formula & space group & theory & result \\
\hline
tetragonal barium copper phosphide BaCu2P2 & I4/mmm & r2SCAN & absorption cross section per unit volume of a small sphere in water from 400 to 700 nm 12 μm²/μm³; absorption cross section per unit volume of a small sphere in water from 700 to 1350 nm 3.1 μm²/μm³ \\
trigonal potassium indium niobium chloride KInNbCl6 & P-31c & r²SCAN+rVV10 & shortest Nb–Cl distance 2.43 Å; shortest In–Cl distance 3.05 Å; shortest K–Cl distance 3.09 Å \\
hexagonal lanthanum platinum boride LaPt2B & P6222 & r2SCAN & density of states at the Fermi level 0.26 per eV per atom \\
triclinic lanthanum silver copper sulfide La4AgCu6S10 & P-1 & r2SCAN & density of states at the Fermi level 0.44 per eV per atom \\